Calculated properties

FeCoIr (I4mm) by r2SCAN meta-GGA -> V/N 12.6 Å³/atom
Na3Tl3CoO8 (R-3m) by r2SCAN meta-GGA -> V/N 13.4 Å³/atom
Ca3Cu2Zn2Bi4 (P-3m1) by r²SCAN+rVV10 -> V/N 25.5 Å³/atom
Ti3GaC (P2/m) by r2SCAN meta-GGA -> V/N 14.4 Å³/atom
Gd2C2Cl (C2/c) by r2SCAN meta-GGA -> V/N 18.4 Å³/atom
K3SmAc2Te6 (C2/m) by r²SCAN+rVV10 -> V/N 39.2 Å³/atom
Ba3Zn2In (P4/mmm) by r2SCAN meta-GGA -> V/N 35.5 Å³/atom
Na2Al2SnS6 (C2/m) by r2SCAN meta-GGA -> V/N 20.4 Å³/atom
Ru3Ir5 (Cmmm) by r2SCAN meta-GGA -> V/N 13.9 Å³/atom
SrAu5Ge2 (Immm) by r2SCAN meta-GGA -> V/N 20.6 Å³/atom
NaCdCrCl6 (P-31c) by r²SCAN+U+rVV10 -> V/N 23.4 Å³/atom
Nb12SnSb3 (Pmmm) by r2SCAN meta-GGA -> V/N 18.5 Å³/atom